DFT results

Calculations on ordered Hf0.8Ti0.2C in I4/m with DFT-r2SCAN yield an unscreened free-carrier plasma energy ħω_p of 3.63 eV, a lowest plasmon excitation energy of 16.31 eV, a solar absorptance αs (opaque) of 51 %, a T_vis of a 10 nm film of 32 %, a spectral width of the indefinite-permittivity range of 0.00 eV and an interband ε2 averaged over 800–2500 nm of 25.

With DFT-r2SCAN, we obtain for NaBeF3 in C2/c a F 2p orbital occupancy per atom of 5.7 and a centroid of the occupied F 2p PDOS (E_VBM = 0) of -1.66 eV.

Calculations on YCoAl2 in Cmcm with DFT-r2SCAN yield an EFG tensor eigenvalue Vzz for Y of -8.44 ×10²¹ V/m², an electric field gradient asymmetry η at the yttrium nucleus of 0.64, an EFG tensor eigenvalue Vzz for Co of 1.40 ×10²¹ V/m², an electric field gradient asymmetry η at the cobalt nucleus of 0.81, a size of the Co NMR quadrupolar coupling CQ of 14.2 MHz and a highest NQR transition frequency for Co of 2.83 MHz.

Calculations on CaLaNi2Sb2 in P6_3/mmc with DFT-r2SCAN yield a Sb 5s orbital occupancy per atom of 1.6, a DOS-weighted average of E − EF over occupied Sb 5s states of -9.57 eV, a Sb 5p orbital occupancy per atom of 4.1 and a DOS-weighted average of E − EF over occupied Sb 5p states of -2.82 eV.